Computed values

Al2TaNbO8 in Cm by PET-MAD-S 1.6 (machine-learned potential) => average volume per atom 11.9 Å^3/atom
WSSe in P-3m1, P-3m1 order with 14% unlike pairs by vdW-DF-C09 (remark: doubtful: it includes the strain energy of another functional's geometry) => energy difference ΔE with respect to the P-6m2 ordered configuration -1.048 meV/atom